Calculated properties

r2SCAN+rVV10 predicts that the reaction O-H* + HfCl4 → O-HfCl3* + HCl on alpha-cristobalite SiO2(101) with 4.9 surface hydroxyls per nm² present as single silanols (1.63 nm² cell) has a length of the new Hf-O bond in the product of 1.91 Å.